When Rh4CuZnGa2 (P4/mmm) is calculated with DFT-PBEsol, the average DOS within approximately ±0.4 eV of the Fermi level is 0.645 states/eV per atom.

We ran DFT-PBEsol on tetragonal WMnRh₆ (P4/mmm) and found that its average DOS within approximately ±0.4 eV of the Fermi level is 0.848 states/eV per atom, its degree of spin polarisation around EF is 27.99 % and its highest spin moment of any atom is 3.276 μB.

We ran hybrid DFT (HSE06) on a N-for-C substitution (site 5 of 5) in rhombohedral WTi₂Si₂C₅ (R3m) (5% N) (remark: doubtful: a reported test of magnetic order or of stability may not show what is said of it) and found that its average DOS within approximately ±0.4 eV of the Fermi level is 0.102 states/eV per atom.

When a Se-for-O substitution (site 3 of 4) in monoclinic Ti₆O₇ (C2/m) (1 in 14) is calculated with r2SCAN+D3(BJ)-ATM, the average DOS within approximately ±0.4 eV of the Fermi level is 0.409 states/eV per atom.

We ran MS-PBEl on Mo substituting for Zr in Hf3Zr3IrSb2 (P31m) (1 in 9) and found that its average DOS within approximately ±0.4 eV of the Fermi level is 0.695 states/eV per atom.

When AlB2-type ScB₂ (P6/mmm) is calculated with hybrid DFT (HSE06), the average DOS within approximately ±0.4 eV of the Fermi level is 0.223 states/eV per atom.

We ran DFT-PBEsol on a Zr-for-vanadium substitution in orthorhombic VCr₂AlB₄ (Pmmm) (1 in 4) and found that its average DOS within approximately ±0.4 eV of the Fermi level is 0.384 states/eV per atom.

When a neutral Al vacancy (next to 6 Ag and 6 Al) in monoclinic Ag₄Al₅ (C2/m) (27-atom cell) is calculated with DFT (r2SCAN), the average DOS within approximately ±0.4 eV of the Fermi level is 0.267 states/eV per atom.

When tetragonal NiCu₂Al (P4/mmm) is calculated with HSE03, the average DOS within approximately ±0.4 eV of the Fermi level is 0.331 states/eV per atom, the Hill shear modulus is 56.89 GPa, the Hill Young's modulus EH is 151.3 GPa, the elastic stiffness c11 is 187.2 GPa, the elastic stiffness c12 is 151.0 GPa and the elastic stiffness c13 is 115.4 GPa.

When tetragonal Ca₂Ir₄ZnP₃ (P4̄m2) is calculated with r2SCAN+SOC, the average DOS within approximately ±0.4 eV of the Fermi level is 0.362 states/eV per atom.

We ran DFT-PBEsol on neutral antisite S on the Rh sublattice in rhombohedral RhBiS₂ (R3̄m) (28-atom cell) and found that its average DOS within approximately ±0.4 eV of the Fermi level is 0.309 states/eV per atom.

We ran DFT (r2SCAN) on rhombohedral Ti₂GaC (R3m) and found that its average DOS within approximately ±0.4 eV of the Fermi level is 0.372 states/eV per atom.

We ran hybrid DFT (HSE06) on a Si-for-Al substitution in monoclinic Ag₅Al (Cm) (1 in 6) and found that its average DOS within approximately ±0.4 eV of the Fermi level is 0.225 states/eV per atom.

When an O-for-N substitution (site 4 of 7) in rhombohedral Hf₄Zr₂TiN₇ (R3m) (4.76% O) is calculated with DFT (r2SCAN), the average DOS within approximately ±0.4 eV of the Fermi level is 0.328 states/eV per atom.

We ran DFT (r2SCAN) on W substituting for Mo (next to 4 Mo and 12 Ru) in Ti3Mo3Ru7 (R3m) (1 in 12) and found that its average DOS within approximately ±0.4 eV of the Fermi level is 1.126 states/eV per atom.

When cubic Ca₃GaO (Pm3̄m) is calculated with DFT-PBEsol, the average DOS within approximately ±0.4 eV of the Fermi level is 0.566 states/eV per atom.

When orthorhombic YScTi₂V₂Ir₄ (C222) is calculated with HSE12s, the average DOS within approximately ±0.4 eV of the Fermi level is 0.557 states/eV per atom.

When tetragonal CrMnAs (P4/nmm) is calculated with optB86b-vdW, the average DOS within approximately ±0.4 eV of the Fermi level is 0.938 states/eV per atom and the highest spin moment of any atom is 2.609 μB. When CrMnAs (Cu2Sb type, P4/nmm) is measured, the ordered moment is 3.14 μB (for Mn, M(II) site, mainly Mn).

When neutral antisite In on the Pt sublattice (site 3 of 4) in tetragonal Pt₉ZnIn₂ (P4/mmm) (24-atom cell) is calculated with hybrid DFT (HSE06), the average DOS within approximately ±0.4 eV of the Fermi level is 0.446 states/eV per atom.

When Si substituting for P (next to 1 La, 2 Sc and 3 Y) in LaY2ScP4 (P2/m) (1 in 16) is calculated with hybrid DFT (HSE06), the average DOS within approximately ±0.4 eV of the Fermi level is 0.167 states/eV per atom.

We ran DFT-PBEsol on a neutral Pt vacancy in Rh2PtIn (P4/mmm) (32-atom cell) and found that its average DOS within approximately ±0.4 eV of the Fermi level is 0.961 states/eV per atom.

When orthorhombic La₄RuCuAu₂ (Pmm2) is calculated with DFT (r2SCAN), the average DOS within approximately ±0.4 eV of the Fermi level is 0.755 states/eV per atom, the Hill shear modulus is 17.70 GPa, the Hill Young's modulus EH is 48.63 GPa, the mixing energy relative to La₄RuCu₃ and La₄RuAu₃ in the Pmm2 structure is 2.901 meV per atom, the Hill-averaged Poisson ratio is 0.373 and the longitudinal sound speed in the polycrystalline material is 3.151 km s⁻¹.

When Cu substituting for Cr in L12 CrPt3 (Pm-3m) (1 in 8) is calculated with HSE12s, the average DOS within approximately ±0.4 eV of the Fermi level is 0.703 states/eV per atom, the degree of spin polarisation around EF is 15.33 % and the highest spin moment of any atom is 3.606 μB.

When Ga substituting for Sn in AuCu4Sn (F-43m) (1 in 4) is calculated with DFT (r2SCAN), the average DOS within approximately ±0.4 eV of the Fermi level is 0.358 states/eV per atom.

When neutral antisite Al on the Mn sublattice in cubic MnCoPtAl (F4̄3m) (32-atom cell) is calculated with N12, the average DOS within approximately ±0.4 eV of the Fermi level is 0.383 states/eV per atom, the degree of spin polarisation around EF is 10.59 %, the total magnetic moment per cell is 35.99 μB and the highest spin moment of any atom is 3.362 μB.

We ran vdW-DF3-opt1 on Pt substituting for Rh in Nb5Ir4Rh (P4/mmm) (1 in 4) and found that its average DOS within approximately ±0.4 eV of the Fermi level is 0.795 states/eV per atom.

We ran DFT (r2SCAN) on Ni substituting for Pd (site 3 of 4) in Pd20Te7 (R-3) (1 in 20) and found that its average DOS within approximately ±0.4 eV of the Fermi level is 0.450 states/eV per atom.

We ran DFT-PBEsol on a Sb-for-In substitution in rock-salt InTe (3.7% Sb) (remark: doubtful: the k-mesh, or the interpolation on it, may be too coarse) and found that its average DOS within approximately ±0.4 eV of the Fermi level is 0.495 states/eV per atom.

When a Te-for-S substitution in cubic Cu₃AsS₄ (P4̄3m) (1 in 16) is calculated with DFT (LDA), the average DOS within approximately ±0.4 eV of the Fermi level is 0.393 states/eV per atom.

When a neutral Ag vacancy (site 2 of 4) in tetragonal AgAl (I4mm) (24-atom cell) is calculated with DFT-PBEsol, the average DOS within approximately ±0.4 eV of the Fermi level is 0.362 states/eV per atom.

We ran DFT (r2SCAN) on Ti substituting for V (site 2 of 4) in CaV4O10 (Pm) (1 in 8) and found that its average DOS within approximately ±0.4 eV of the Fermi level is 0.176 states/eV per atom, its degree of spin polarisation around EF is -2.25 %, its total magnetic moment per cell is 0.198 μB and its highest spin moment of any atom is 0.603 μB.

We ran DFT-PBEsol on orthorhombic ScFe₂CP (Cmcm) and found that its average DOS within approximately ±0.4 eV of the Fermi level is 0.579 states/eV per atom.